First-principles data

1. hexagonal ScH₂Br₃ in P6₃/mmc, No. 194: r²SCAN + SOC spin-orbit-induced spin splitting in the valence band 0.00 meV, valence-band spin-splitting coefficient α 0.00 eV Å, conduction-band spin splitting 0.00 meV, spin-splitting parameter α of the conduction band 0.00 eV Å
2. C17H15ClO2 in P21: r²SCAN + SOC spin-orbit-induced spin splitting in the valence band 0.00 meV, conduction-band spin splitting 0.00 meV
3. CsNCl in P21/c: r²SCAN + SOC spin-orbit-induced spin splitting in the valence band 0.00 meV, valence-band spin-splitting coefficient α 0.00 eV Å, conduction-band spin splitting 0.00 meV, spin-splitting parameter α of the conduction band 0.00 eV Å
4. triclinic Ba₂V₂O₇ in P1̄, No. 2: r²SCAN + SOC spin-orbit-induced spin splitting in the valence band 0.00 meV, valence-band spin-splitting coefficient α 0.00 eV Å, conduction-band spin splitting 0.00 meV, spin-splitting parameter α of the conduction band 0.00 eV Å
5. trigonal RbNaTeBr₆ in P312, No. 149: r²SCAN + SOC spin-orbit-induced spin splitting in the valence band 48 meV, valence-band spin-splitting coefficient α 0.18 eV Å, conduction-band spin splitting 240 meV
6. monoclinic C₁₄H₁₄N₄O₃S in P2₁, No. 4: r²SCAN + SOC spin-orbit-induced spin splitting in the valence band 0.00 meV, conduction-band spin splitting 0.00 meV
7. monoclinic Bi₂MgS₄ in C2/m, No. 12: r²SCAN + SOC spin-orbit-induced spin splitting in the valence band 0.00 meV, valence-band spin-splitting coefficient α 0.00 eV Å, conduction-band spin splitting 0.00 meV, spin-splitting parameter α of the conduction band 0.00 eV Å
8. Ba3ZnO4 in R-3c: r²SCAN + SOC spin-orbit-induced spin splitting in the valence band 0.00 meV, valence-band spin-splitting coefficient α 0.00 eV Å, conduction-band spin splitting 0.00 meV, spin-splitting parameter α of the conduction band 0.00 eV Å